Crystal	Space group	Case	Theory	Remark	Electron effective mass [electron masses]	experiment
zirconium titanate	Cmmm	-1% biaxial strain parallel to (001)	DFT-PBEsol	doubtful	0.94	-
RbCaI3	Pnma	-	DFT-PBE	-	0.31	-
Al$_{3}$As$_{2}$Sb	P3m1	-	revPBE+D3(BJ)	-	0.32	-
ZrHf2S4Se2	P3m1	-0.5% biaxial strain in the (0001) plane	r2SCAN+rVV10	-	0.53	-
2H-silicon carbide	-	uniaxial strain ∥ [11$\bar{2}$0]: -1.5%	rev-vdW-DF2	-	0.35	unstrained SiC (α, wurtzite, P63mc): electron mass 0.6 m_e
Hf4Sn2SiGeO16	P-4m2	-	DFT-PBEsol	-	0.47	-
NaLaPb$_{2}$O$_{6}$	I$\bar{4}$2m	-	DFT-r2SCAN	-	0.20	-
bismuth tantalate	Cmc2$_{1}$	uniaxial strain ∥ [100]: -0.75%	DFT-PBE	-	0.82	-
In$_{2}$GaP$_{3}$	Imm2	uniaxial strain ∥ [100]: +1.5%	GLLB-SC	-	0.11	-
Ag$_{2}$SeBr$_{6}$	Fm$\bar{3}$m	-	DFT-r2SCAN	doubtful	0.30	-
WMoO$_{6}$	P4/n	uniaxial strain ∥ [100]: -0.75%	DFT-PBE	doubtful: the result may have an error that comes from the set-up or the analysis	0.25	-
CaCdF4	R-3m	-	DFT (LDA)	-	0.54	-